| compound | case | method | remark | result |
|---|---|---|---|---|
| amorphous In-Ga oxide (In:Ga = 2:1) | In atom (bonded to 6 O; 3.15 Å from the defect) at an O vacancy holding one H (charge -1; as H on metal; the missing O was bonded to 2 In and 1 Ga; nearest metals Ga at 1.5 Å, In at 2.0 Å, In at 2.6 Å, In at 3.2 Å and Ga at 3.2 Å) | LAK on r2SCAN geometries | such values missed their lab check, which had only other elements; a learned potential made the glass; it may ionize in a larger cell; metals trap two of the electrons, and in HSE06 such forms are almost never as stable as charge +1 | QCC C_Q for In-115 261 MHz |
| amorphous In-Zn oxide (In:Zn = 5:1) | In atom (bonded to 6 O; 3.89 Å from the defect) at interstitial H (charge -1; as a hydroxyl; nearest metals In at 2.6 Å, In at 2.7 Å, In at 2.7 Å, In at 3.0 Å and In at 3.1 Å) | DFT-r2SCAN | such values missed their lab check, which had only other elements; a learned potential made the glass; it may ionize in a larger cell; metals trap two of the electrons, and in HSE06 such forms are almost never as stable as charge +1; includes a lasting rearrangement of the glass | QCC C_Q for In-115 142 MHz; quadrupole asymmetry parameter η 0.52 |
| non-crystalline In-Zn oxide of metal composition In:Zn = 2:1 | In atom (bonded to 6 O at 2.14 to 2.42 Å), defect-free, quenched sample 8 | LAK on r2SCAN geometries | such values missed their lab check, which had only other elements; a learned potential made the glass | QCC C_Q for In-115 211 MHz |